Simulation summary

We ran DFT-r2SCAN on the Mn_Fe defect in FePt2Ni [P4/mmm, tetragonal] (1 in 8) and found that its density of states within about 0.4 eV of the Fermi level is 0.590 states/eV per atom, its spin polarisation near the Fermi level is -51.10 %, its net spin moment of the cell is 41.44 μB and its largest spin moment on one atom is 4.064 μB.
We ran DFT-r2SCAN on a neutral Ti vacancy in Hf2TiSi2 [P4/mbm] (30-atom cell) and found that its density of states within about 0.4 eV of the Fermi level is 0.685 states/eV per atom.
When the N_O defect (next to 2 W) in IrWO5 [Amm2, orthorhombic] (2.86% N) is calculated with DFT-PBEsol, the density of states within about 0.4 eV of the Fermi level is 0.256 states/eV per atom.
We ran r2SCAN+D3(BJ) on the H_i⁰ defect in GaB4P5 [R3m, rhombohedral] (30-atom cell) and found that its density of states within about 0.4 eV of the Fermi level is 0.084 states/eV per atom.
When the Vac_Mo⁰ defect (site 1 of 3) in WMo3S2Te6 [Pm, monoclinic] (24-atom cell) is calculated with r2SCAN+D3(BJ), the density of states within about 0.4 eV of the Fermi level is 0.381 states/eV per atom.
When a neutral Zn vacancy in MgCu2Zn4 [I4/mmm] (28-atom cell) is calculated with DFT-r2SCAN, the density of states within about 0.4 eV of the Fermi level is 0.282 states/eV per atom.
When the Vac_Bi⁰ defect in Y3As2Bi [P-3m1, trigonal] (24-atom cell) is calculated with OFR2, the density of states within about 0.4 eV of the Fermi level is 0.309 states/eV per atom.
When Ru2Ni3Al5 [Cmmm, orthorhombic] is calculated with DFT-r2SCAN, the density of states within about 0.4 eV of the Fermi level is 0.413 states/eV per atom.
We ran DFT-HSE06 on Ag substituting for Pd (site 1 of 2) in Sr8Pd5Au [I-4] (10% Ag) and found that its density of states within about 0.4 eV of the Fermi level is 0.446 states/eV per atom.
When Lu2Ni2In [P4/mbm] is calculated with r2SCAN+SOC, the density of states within about 0.4 eV of the Fermi level is 0.645 states/eV per atom.
When the Ge_In defect in MgIn2Ga9 [P4/mmm, tetragonal] (1 in 8) is calculated with DFT-r2SCAN (remark: doubtful: it relaxed to a cell whose proportions differ from the given one's by over 8%), the density of states within about 0.4 eV of the Fermi level is 0.384 states/eV per atom.
When TiTaNb2C3 [R3m] is calculated with optB88-vdW, the density of states within about 0.4 eV of the Fermi level is 0.459 states/eV per atom.
When the Ag_Zr defect in Co2ZrSi2 [I4/mmm, tetragonal] (1 in 5) is calculated with DFT-HSE06, the density of states within about 0.4 eV of the Fermi level is 0.286 states/eV per atom.
When a neutral Cu interstitial in Sr2Cu3Se2O2 [I4/mmm] (36-atom cell) is calculated with HSE12 (remark: doubtful: a missing or small moment may come from starting with too little spin, or none), the density of states within about 0.4 eV of the Fermi level is 0.048 states/eV per atom.
When the Fe_Pt⁰ defect in Fe3PtNi4 [R-3m, rhombohedral] (32-atom cell) is calculated with DFT-r2SCAN, the density of states within about 0.4 eV of the Fermi level is 0.773 states/eV per atom, the spin polarisation near the Fermi level is -67.42 %, the net spin moment of the cell is 51.61 μB and the largest spin moment on one atom is 3.088 μB.
When a neutral Ta-on-Nb antisite (site 2 of 4) in HfTaNb6 [Amm2] (32-atom cell) is calculated with r2SCAN+SOC, the density of states within about 0.4 eV of the Fermi level is 1.336 states/eV per atom.
We ran OFR2 on the Sb_Te defect (site 3 of 3) in Hf3ZrS5Te3 [P3m1, trigonal] (1 in 12) and found that its density of states within about 0.4 eV of the Fermi level is 0.215 states/eV per atom.
When the Sc_i⁰ defect in Sc3As2Te [I4/mmm, tetragonal] (30-atom cell) is calculated with DFT-r2SCAN, the density of states within about 0.4 eV of the Fermi level is 0.526 states/eV per atom.
When La3PdCu3 [C2] is calculated with DFT-HSE06, the density of states within about 0.4 eV of the Fermi level is 0.669 states/eV per atom.
We ran r2SCAN+SOC on the Pd_Rh defect (site 1 of 3) in Zr3MoRh2 [P-3m1, trigonal] (1 in 12) and found that its density of states within about 0.4 eV of the Fermi level is 0.553 states/eV per atom.
When the Vac_W⁰ defect (10-fold site) in W2B3 [Imm2, orthorhombic] (25-atom cell) is calculated with DFT-r2SCAN, the density of states within about 0.4 eV of the Fermi level is 0.225 states/eV per atom.
We ran DFT-PBEsol on the Ru_Fe defect in FeRh2Pt9 [P4/mmm, tetragonal] (1 in 4) (remark: doubtful) and found that its density of states within about 0.4 eV of the Fermi level is 1.380 states/eV per atom, its spin polarisation near the Fermi level is -2.81 %, its net spin moment of the cell is 10.71 μB and its largest spin moment on one atom is 3.259 μB.
We ran DFT (LDA) on the Sr_Ba defect in Ba2Mg17 [R-3m, rhombohedral] (1 in 4) and found that its density of states within about 0.4 eV of the Fermi level is 0.521 states/eV per atom.
When the Fe_Ni defect in Sr2NiSi3 [Pmm2, orthorhombic] (1 in 4) is calculated with DFT-PBEsol, the density of states within about 0.4 eV of the Fermi level is 0.468 states/eV per atom, the spin polarisation near the Fermi level is -8.83 %, the net spin moment of the cell is 1.79 μB and the largest spin moment on one atom is 1.720 μB.